DFT results

Zr$_{2}$Te (C2/m, monoclinic)
functional: r2SCAN+rVV10
reflectance at a wavelength of 450 nm: 41 %
reflectance at a wavelength of 550 nm: 43 %
reflectance at a wavelength of 633 nm: 46 %
reflectance at a wavelength of 650 nm: 47 %

Cs$_{4}$NaNp$_{3}$O$_{12}$ (I4/mmm, tetragonal)
functional: r2SCAN+U
ΔE$_{f}$: -2.60 eV per atom

CsAgCu$_{2}$Se$_{2}$ (C2/m, monoclinic)
functional: HSE06 hybrid DFT
calculated bandgap energy: 2.59 eV

Nb$_{6}$NiRu (Pm-3, cubic)
functional: r2SCAN meta-GGA
local magnetic moment on Ni: 0.17 μB

Sc$_{2}$Cu$_{2}$Ge$_{3}$ (Cmcm, orthorhombic)
functional: r2SCAN meta-GGA
DOS at E$_{F}$: 0.26 per eV per atom

post-spinel NaMn$_{2}$O$_{4}$
functional: r2SCAN+U
elastic stiffness constant C$_{11}$: 241 GPa
elastic stiffness constant C$_{12}$: 59.1 GPa
elastic stiffness constant C$_{13}$: 56.0 GPa
elastic stiffness constant C$_{22}$: 384 GPa
elastic stiffness constant C$_{23}$: 73.7 GPa
elastic stiffness constant C$_{33}$: 145 GPa

AuAs$_{2}$ (C2/c, monoclinic)
functional: r2SCAN meta-GGA
principal component of the electric field gradient at the arsenic site: -7.99 ×10²¹ V/m²
η of the EFG at As: 0.68
magnitude of e²qQ/h at the As site: 60.1 MHz
highest NQR transition frequency for As: 32.3 MHz

Nb2NiSeS4 (Cmcm)
functional: r2SCAN+rVV10
S 3p-band center vs. E$_{F}$ (occupied states): -3.45 eV

MgZrPdCu (F-43m, cubic)
functional: r2SCAN meta-GGA
electron occupation of the 4d subshell per zirconium atom: 3.3
Zr 4d-band center vs. E$_{F}$ (occupied states): -2.23 eV
electron occupation of the 4d subshell per palladium atom: 9.3
Pd 4d-band center vs. E$_{F}$ (occupied states): -3.63 eV
electron occupation of the 3d subshell per copper atom: 9.7
Cu 3d-band center vs. E$_{F}$ (occupied states): -3.19 eV

Tl$_{2}$YGaI$_{6}$ (R3, rhombohedral)
functional: r2SCAN+rVV10
shortest Y–I bond length: 3.01 angstrom
shortest Ga–I bond length: 3.17 angstrom
shortest Tl–I bond length: 3.47 angstrom

Na$_{3}$ErBi$_{2}$Se$_{6}$ (C2/m, monoclinic)
functional: r2SCAN+rVV10
remark: 4f levels left out
energy above the convex hull: 3 meV/atom
calculated density: 6.05 g/cm3
E$_{form}$ (SOC): -1.187 eV per atom

Heusler Co$_{2}$VSn
functional: r2SCAN meta-GGA
ΔE$_{f}$: -0.08 eV per atom

TaFeNiRu (Pmmm, orthorhombic)
functional: r2SCAN meta-GGA
principal component of the electric field gradient at the nickel site: 2.37 ×10²¹ V/m²
η of the EFG at Ni: 0.12
magnitude of e²qQ/h at the Ni site: 9.29 MHz
highest NQR transition frequency for Ni: 4.65 MHz
principal component of the electric field gradient at the ruthenium site: -5.59 ×10²¹ V/m²
η of the EFG at Ru: 0.22

YPtAl (Pnma, orthorhombic)
functional: r2SCAN meta-GGA
real dielectric function ε$_{1}$(633 nm): -2.5
dielectric loss factor ε″ at 633 nm wavelength: 14

MnIr$_{5}$ (P2/m, monoclinic)
functional: r2SCAN meta-GGA
elastic stiffness constant C$_{11}$: 614 GPa
elastic stiffness constant C$_{12}$: 183 GPa
elastic stiffness constant C$_{13}$: 154 GPa
elastic stiffness constant C$_{22}$: 635 GPa
elastic stiffness constant C$_{23}$: 144 GPa
elastic stiffness constant C$_{33}$: 606 GPa

Sb$_{16}$S$_{3}$ (R-3m, rhombohedral)
functional: r2SCAN+rVV10
elastic stiffness constant C$_{11}$: 98.5 GPa
elastic stiffness constant C$_{12}$: 34.2 GPa
elastic stiffness constant C$_{13}$: 26.4 GPa
elastic stiffness constant C$_{33}$: 37.0 GPa
elastic stiffness constant C$_{44}$: 35.6 GPa
elastic stiffness constant C$_{14}$: 17.3 GPa

LiCa3RuO6 (R-3c)
functional: r2SCAN meta-GGA
valence-band hole effective mass within the ab plane: 4.8 m₀
hole effective mass along the c axis: 8.7 m₀

Ca5Sn3 (I4/mcm)
functional: r2SCAN meta-GGA
electron occupation of the 5s subshell per tin atom: 1.7
Sn 5s-band center vs. E$_{F}$ (occupied states): -6.58 eV
electron occupation of the 5p subshell per tin atom: 4.2
Sn 5p-band center vs. E$_{F}$ (occupied states): -1.14 eV

PdVF$_{6}$ (P-1, triclinic)
functional: r2SCAN+U
net spin moment: 0.00 μB/atom

Ni$_{2}$Si (Cmcm, orthorhombic)
functional: r2SCAN meta-GGA
absorption cross section per particle volume (C$_{abs}$/V) for a small sphere immersed in water, 400 to 700 nm: 21 μm²/μm³
absorption cross section per particle volume (C$_{abs}$/V) for a small sphere immersed in water, 700 to 1350 nm: 4.7 μm²/μm³

Mn$_{2}$PdO$_{6}$ (C2/m, monoclinic)
functional: r2SCAN+U+rVV10
principal component of the electric field gradient at the manganese site: 2.25 ×10²¹ V/m²
η of the EFG at Mn: 0.17
magnitude of e²qQ/h at the Mn site: 17.9 MHz
highest NQR transition frequency for Mn: 5.35 MHz

CaMgIr$_{4}$ (F-43m, cubic)
functional: r2SCAN meta-GGA
elastic stiffness constant C$_{11}$: 249 GPa
elastic stiffness constant C$_{12}$: 166 GPa
elastic stiffness constant C$_{44}$: 88.7 GPa

PrAsSe (P4/nmm, tetragonal)
functional: r2SCAN meta-GGA
L* (CIELAB colour): 65
color coordinate a*: 19
CIELAB b*: 21
C*$_{ab}$: 28

Li$_{2}$H$_{4}$TeO$_{6}$ (C2/c, monoclinic)
functional: r2SCAN+rVV10
effective mass m$_{n}$* for electrons 10° away from the c axis: 0.54 m₀
electron effective mass at 10° from the normal to the bc plane: 0.57 m₀
effective electron mass in the b direction: 0.58 m₀